ferroelectric orthorhombic ZrO2, gold interstitial defect by HSE06 → distance from the Au atom to its nearest neighbour, O (charge +4) 1.96 Å, distance from the Au atom to its nearest neighbour, O (charge +3) 1.95 Å, distance from the Au atom to its nearest neighbour, O (charge +1) 2.08 Å